Simulation summary

We ran PBEsol at r²SCAN's lattice on the fluorine–hydrogen complex (F_O–H_i) in bromellite (beryllia) (charge 0, Cs symmetry, local vibrational mode: the 2nd highest of 3, a bend or wag of H across its bonds to Be and Be) and found that its ω_harm is 1328 cm-1.

When an O atom (bonded to 1 Ga and 2 Zn; 2.69 Å from the defect) at an O vacancy (charge 0; the missing O was bonded to 2 Ga and 1 Zn; nearest metals Ga at 1.3 Å, Ga at 1.5 Å, Zn at 2.6 Å, Zn at 3.1 Å and Zn at 3.1 Å) in Ga-Zn-O in the amorphous phase (Ga:Zn at. ratio 1:5) is calculated with LAK on r²SCAN geometries (remark: such values missed their lab check; a learned potential made the glass), the ¹⁷O quadrupole coupling constant (C_Q) is 4.51 MHz.